[DFT-LDA] P42/nmc tetragonal ZrO₂ containing 12.5% indium and 12.5% tantalum on the metal sites, stress-free, one quasi-random Zr24In4Ta4O64 cell (remark: not checked against measurements): direction-averaged optical permittivity = 5.54
[r2SCAN meta-GGA] Al/F co-substituted polar orthorhombic HfO₂, Al at 3.12% of the cation sublattice and F at 1.56% of the anion sublattice, stress-free, one quasi-random Hf31AlO63F cell (remark: not checked against measurements): direction-averaged optical permittivity = 4.63
[r2SCAN meta-GGA] Er-doped tetragonal (P42/nmc) Hf₀.₅Zr₀.₅O₂ with Er on 6.25% of cation sites and compensating vacancies on 1.56% of O sites, clamped to the polar phase's (111) plane at +2% biaxial strain, in its own lowest orientation, one quasi-random Hf15Zr15Er2O63 cell (remark: not checked against measurements; the tetragonal cell is distorted, and is tetragonal only on average): direction-averaged optical permittivity = 4.80
[r2SCAN meta-GGA] tetragonal (P42/nmc) Hf₀.₅Zr₀.₅O₂ doped with Mg on 3.12% of the cation sites, with compensating vacancies on 1.56% and uncompensated vacancies on 3.12% of the O sites, stress-free, one quasi-random Zr16Hf15MgO61 cell (remark: not checked against measurements; the tetragonal cell is distorted, and is tetragonal only on average; the cell is held, and may deform if free): direction-averaged optical permittivity = 5.32
[r2SCAN meta-GGA] tetragonal (P42/nmc) Hf0.5Zr0.5O2 with Sc on 6.25% of the cation sites and compensating vacancies on 1.56% of the O sites, clamped to the polar phase's (111) plane at -1% biaxial strain, in its own lowest orientation, one quasi-random Hf15Zr15Sc2O63 cell (remark: not checked against measurements; the tetragonal cell is distorted, and is tetragonal only on average): direction-averaged optical permittivity = 4.86
[HSE06 hybrid DFT] P21/c monoclinic phase of HfO₂ with Ni dopants at 3.12% of cation sites and charge-neutralizing O vacancies at 1.56% of sites, stress-free, one quasi-random Hf31NiO63 cell (remark: not checked against measurements): direction-averaged optical permittivity = 4.24
[DFT-LDA] monoclinic (P21/c) HfO2 with Ti on 18.8% of the cation sites, stress-free, one quasi-random Hf26Ti6O64 cell (remark: not checked against measurements): direction-averaged optical permittivity = 5.41
[DFT-LDA] monoclinic ZrO₂, space group P21/c, with Sc on 12.5% and Ta on 12.5% of cation sites, stress-free, one quasi-random Zr24Sc4Ta4O64 cell (remark: not checked against measurements): direction-averaged optical permittivity = 5.37
[HSE06 hybrid DFT] monoclinic (P21/c) Hf0.5Zr0.5O2 with Gd on 3.12% of the cation sites, Sc on 3.12% of the cation sites and compensating vacancies on 1.56% of the O sites, stress-free, one quasi-random Hf15Zr15GdScO63 cell (remark: not checked against measurements): direction-averaged optical permittivity = 4.34
[DFT-LDA] P42/nmc tetragonal Hf₀.₅Zr₀.₅O₂ containing 6.25% aluminum and 3.12% tungsten on the metal sites, stress-free, one quasi-random Zr15Hf14Al2WO64 cell (remark: not checked against measurements; the tetragonal cell is distorted, and is tetragonal only on average; the cell is held, and may deform if free): direction-averaged optical permittivity = 5.30
[r2SCAN+rVV10] polar orthorhombic (Pca21) ZrO2 with Al on 12.5% of the cation sites and Nb on 12.5% of the cation sites, stress-free, one quasi-random Zr24Al4Nb4O64 cell (remark: not checked against measurements): direction-averaged optical permittivity = 4.99
[GGA-PBEsol] P21/c monoclinic phase of Hf₀.₅Zr₀.₅O₂ with La dopants at 12.5% of cation sites and charge-neutralizing O vacancies at 3.12% of sites, stress-free, one quasi-random Hf14Zr14La4O62 cell (remark: not checked against measurements): direction-averaged optical permittivity = 5.04
[r2SCAN meta-GGA] monoclinic ZrO₂, space group P21/c, with Sc on 3.12% and Ta on 3.12% of cation sites, stress-free, one quasi-random Zr30ScTaO64 cell (remark: not checked against measurements): direction-averaged optical permittivity = 4.87
[DFT-LDA] Bi-doped tetragonal (P42/nmc) Hf₀.₅Zr₀.₅O₂ with Bi on 18.8% of cation sites and compensating vacancies on 4.69% of O sites, stress-free, one quasi-random Hf13Zr13Bi6O61 cell (remark: not checked against measurements; the tetragonal cell is distorted, and is tetragonal only on average): direction-averaged optical permittivity = 5.71
[r2SCAN+rVV10] tetragonal (P42/nmc) ZrO2 with Y on 6.25% of the cation sites, Ge on 3.12% of the cation sites and compensating vacancies on 1.56% of the O sites, stress-free, one quasi-random Zr29Y2GeO63 cell (remark: not checked against measurements): direction-averaged optical permittivity = 5.00
[r2SCAN meta-GGA] Eu-doped tetragonal (P42/nmc) Hf₀.₅Zr₀.₅O₂ with Eu on 18.8% of cation sites and compensating vacancies on 4.69% of O sites, stress-free, one quasi-random Hf13Zr13Eu6O61 cell (remark: not checked against measurements; the tetragonal cell is distorted, and is tetragonal only on average; nearer to cubic than to tetragonal): direction-averaged optical permittivity = 4.74
[r2SCAN meta-GGA] P21/c monoclinic phase of Hf₀.₅Zr₀.₅O₂ with Tm dopants at 18.8% of cation sites and charge-neutralizing O vacancies at 4.69% of sites, stress-free, one quasi-random Hf13Zr13Tm6O61 cell (remark: not checked against measurements): direction-averaged optical permittivity = 4.48
[r2SCAN meta-GGA] polar Pca2₁ phase of ZrO₂ with 18.8 cat.% Cr and compensating vacancies on 4.69% of O sites, stress-free, one quasi-random Zr26Cr6O61 cell (remark: not checked against measurements; the polar phase is strongly distorted): direction-averaged optical permittivity = 5.10
[r2SCAN meta-GGA] HfO₂ in the monoclinic P21/c structure, cation sublattice 12.5% occupied by Mo and 6.25% vacant to compensate the dopant charge, stress-free, one quasi-random Hf26Mo4O64 cell (remark: not checked against measurements): direction-averaged optical permittivity = 4.80
[HSE06 hybrid DFT] tetragonal (P42/nmc) Hf0.5Zr0.5O2 with Y on 6.25% of the cation sites and F on 3.12% of the anion sites, stress-free, one quasi-random Hf15Zr15Y2O62F2 cell (remark: not checked against measurements; the tetragonal cell is distorted, and is tetragonal only on average): direction-averaged optical permittivity = 4.47
[r2SCAN meta-GGA] tetragonal (P42/nmc) ZrO₂ doped with Ge on 3.12% of the cation sites, plus uncompensated vacancies on 1.56% of the O sites, stress-free, one quasi-random Zr31GeO63 cell (remark: not checked against measurements): direction-averaged optical permittivity = 5.12
[HSE06 hybrid DFT] In-doped tetragonal (P42/nmc) ZrO₂ with In on 12.5% of cation sites and compensating vacancies on 3.12% of O sites, stress-free, one quasi-random Zr28In4O62 cell (remark: not checked against measurements): direction-averaged optical permittivity = 4.65
[DFT-LDA] polar orthorhombic (Pca21) Hf0.5Zr0.5O2 with Y on 12.5% of the cation sites, Ti on 6.25% of the cation sites and compensating vacancies on 3.12% of the O sites, stress-free, one quasi-random Hf13Zr13Y4Ti2O62 cell (remark: not checked against measurements; the polar phase is strongly distorted): direction-averaged optical permittivity = 5.26
[DFT-LDA] tetragonal (P42/nmc) Hf0.5Zr0.5O2 with Y on 3.12% of the cation sites, Gd on 3.12% of the cation sites and compensating vacancies on 1.56% of the O sites, stress-free, one quasi-random Hf15Zr15YGdO63 cell (remark: not checked against measurements): direction-averaged optical permittivity = 5.35